Task: estimate the optB88-vdW//r2SCAN+rVV10 result for the reaction Hf(NMe2)4 → Hf(NMe2)3* + NMe2* (Hf(NMe2)4 = tetrakis(dimethylamido)hafnium) at a full inhibitor layer of acetic acid (bound by AcOH → C2H3O* + O* + ½ H2; 3.9 per nm²) on pristine Mo(110) (1.54 nm² cell) (remark: not checked against measurements).
Answer: reaction energy before product desorption, relative to the separated reactants -1.58 eV

Task: estimate the optB88-vdW//rev-vdW-DF2 result for CHCHCHC* → CCHCHC* + H* on Ru(0001) (remark: not checked against measurements).
Answer: ΔE_rxn (species adsorbed separately) -0.21 eV